First-principles data

Formula, Space group, Case, Method, Remark, Surface energy [J/m²]
(001) SnCaF6 surface, "Fm-3m, cubic", d_slab = 8.4 Å, DFT-HSE06, -, 0.31
(010) Mo3Nb2Ta surface, "Cmm2, orthorhombic", d_slab = 11.4 Å, r2SCAN+SOC, doubtful: it includes the strain energy of another functional's geometry, 2.68
(110) Al2SiSe surface, "I-42d, tetragonal", d_slab = 8.0 Å, MS-PBEl, doubtful: it includes the strain energy of another functional's geometry, 0.71
AlB2, P6/mmm, "(11-20) surface, 6.0 Å film", vdW-DF3-opt2, -, 2.32
(10-10) ZnCd2S3 surface, "P63mc, hexagonal", d_slab = 10.4 Å, DFT-PBEsol, -, 0.37
(010) Zn2NiSc3 surface, "Cmmm, orthorhombic", d_slab = 20.6 Å, DFT-HSE06, doubtful: it includes the strain energy of another functional's geometry, 1.45
magnesium zirconate (MgZrO3), "R-3, rhombohedral", "(11-20)-oriented surface, d_slab = 10.7 Å", MACE-MPA-0 (machine-learned potential), -, 1.30
(101) CrV8 surface, "I4/mmm, tetragonal", d_slab = 11.1 Å, SevenNet-l3i5 (machine-learned potential), -, 2.77
HfH2Se2, C2/m, "(110) surface, 13.2 Å film", DFT-PBEsol, -, 0.41
(110) In2AgSc3 surface, "P4/mmm, tetragonal", d_slab = 4.7 Å, DFT-PBEsol, -, 1.20
(0001) Rh3Ru4 surface, "P63/m, hexagonal", d_slab = 6.4 Å, HSE12, doubtful: it includes the strain energy of another functional's geometry, 2.78
(110) ordered FeGe0.5Si0.5 surface, "P4/mmm, tetragonal", d_slab = 3.9 Å, DFT-r2SCAN, doubtful, 0.90